{"formula": "h-BN", "sg": "P63/mmc", "case": "Mg on B's site next to a vacancy of N, at the measured lattice, charge +1, spin 1/2, about Cs symmetry, nucleus: B with 3 N at 1.42 to 1.47 Å, 1.42 Å from the atom with the most spin, mean of 2 alike", "xc": "r²SCAN on HSE06 geometries", "remark": "in a test radical the isotropic part was over 25% off the all-electron value", "isotropic ¹¹B hyperfine coupling constant [MHz]": -0.66, "axial part b of the boron-11 hyperfine tensor (where A∥ = a + 2b) [MHz]": 4.52}